Within DFT (r2SCAN), Mo6TaNb2 (C2/m) (-1.5% uniaxial strain along [100]) is found to have a cell parameter a of 12.97 Å, a b of 4.530 Å, a lattice constant c of 5.337 Å, a volumetric mass density of 10.68 g/cm^3, a mean nearest-neighbor separation of 2.712 Å and a shortest Mo–X distance (X in the first shell) of 2.705 Å.
Within DFT (r2SCAN), BiAgPdBaSb (Pma2) (at 4.5 GPa) is found to have a cell parameter a of 6.746 Å, a b of 11.03 Å, a lattice constant c of 6.763 Å, a volumetric mass density of 9.004 g/cm^3, a mean nearest-neighbor separation of 2.875 Å and a shortest Pd–X distance (X in the first shell) of 2.609 Å.
Within DFT (r2SCAN), ordered NbW0.5Mo0.5 (P4/mmm) is found to have a cell parameter a of 3.221 Å, a lattice constant c of 6.463 Å, a volumetric mass density of 11.53 g/cm^3 and a mean nearest-neighbor separation of 2.790 Å.
Within DFT (r2SCAN), SnSi7C8 (R3m) (+2% biaxial strain in the (0001) plane) is found to have a cell parameter a of 3.202 Å, a lattice constant c of 61.63 Å, a volumetric mass density of 3.745 g/cm^3, a mean nearest-neighbor separation of 1.899 Å, a shortest C–X distance (X in the first shell) of 1.844 Å and a longest C–X distance (X = first-shell neighbor) of 2.058 Å.
Within hybrid DFT (HSE06), BaCO3 (R32) is found to have a cell parameter a of 5.379 Å, a lattice constant c of 10.20 Å, a volumetric mass density of 3.846 g/cm^3 and a mean nearest-neighbor separation of 1.569 Å. As measured, BaCO3 (Pnma) has a density of 4.29 g/cm³ (293 K).
ZnNi2Y (Pmma) was studied in DFT (r2SCAN), where its cell parameter a equals 4.918 Å, its b equals 3.932 Å, its lattice constant c equals 6.579 Å, its volumetric mass density equals 7.092 g/cm^3, its mean nearest-neighbor separation equals 2.509 Å and its shortest Ni–X distance (X in the first shell) equals 2.441 Å.
GaBa5 (P4/mmm) was studied in DFT (r2SCAN), where its cell parameter a equals 4.222 Å, its lattice constant c equals 18.33 Å, its volumetric mass density equals 3.844 g/cm^3 and its mean nearest-neighbor separation equals 3.872 Å.
Within hybrid DFT (HSE06), ordered Si0.5Ge0.5 (P4322) is found to have a cell parameter a of 5.547 Å, a lattice constant c of 5.546 Å, a volumetric mass density of 3.920 g/cm^3 and a mean nearest-neighbor separation of 2.384 Å.
CuAu3 (Pmmn) was studied in DFT (r2SCAN), where its cell parameter a equals 4.692 Å, its b equals 5.593 Å, its lattice constant c equals 4.932 Å, its volumetric mass density equals 16.79 g/cm^3 and its mean nearest-neighbor separation equals 2.786 Å.
Within DFT (r2SCAN), hexagonal close-packed Ru is found to have a cell parameter a of 2.707 Å, a lattice constant c of 4.270 Å, a volumetric mass density of 12.39 g/cm^3, a mean nearest-neighbor separation of 2.646 Å, a shortest Ru–X distance (X in the first shell) of 2.646 Å and a longest Ru–X distance (X = first-shell neighbor) of 2.707 Å. As measured, it has a = 2.699, c = 4.273 Å (hcp) and a density of 12.1 g/cm³ (hcp, 298 K).
InAg3P2O8 (C2/m) was studied in hybrid DFT (HSE06), where its cell parameter a equals 8.761 Å, its b equals 5.550 Å, its lattice constant c equals 7.397 Å, its volumetric mass density equals 5.819 g/cm^3, its mean nearest-neighbor separation equals 1.734 Å and its lattice angle β of the conventional cell equals 94.41 degrees.
Within DFT (r2SCAN), BiNiBa4O8 (Cmmm) (+4.5% uniaxial strain along [001]) is found to have a cell parameter a of 5.762 Å, a b of 13.15 Å, a lattice constant c of 6.062 Å, a volumetric mass density of 6.834 g/cm^3, a mean nearest-neighbor separation of 2.206 Å and a shortest O–X distance (X in the first shell) of 1.946 Å.